Si: silicon with 1 B added and 4 Si removed, in charge state −2, structure f45c5e was studied in PBEsol, where its energy referenced to the starting point equals -1.83 eV.